Compound & Space group & Method & Mean Ta-site bond distance (CN = 7) [Å] \\
\hline
Ta2ZrTiSi4 & Pm & r2SCAN & 2.669 \\